Mo9Hf5N5 [P4/mmm] was studied in DFT-r2SCAN, where its ρ(300 K) equals 25.2 micro-ohm cm.

Within r²SCAN+U, LuCuO3 [Pnma] is found to have a V/N of 10.5 A^3/atom.

AlPtMn [P63/mmc] was studied in DFT-r2SCAN, where its plasma frequency anisotropy ωp,mid/ωp,max along the principal axes equals 0.92, its solar absorption efficiency of a flat surface equals 37 %, its daylight transmittance at a film thickness of 10 nm equals 30 %, its localized surface plasmon resonance quality factor −ε1/ε2 at 633 nm equals 0.25, its reflectivity at 633 nm equals 56 % and its polarization contrast in reflectance at 633 nm equals 8 points.

Within DFT-r2SCAN, the (110) surface of HgMg2As2 [I41/acd] is found to have a surface formation energy of 0.54 J m-2.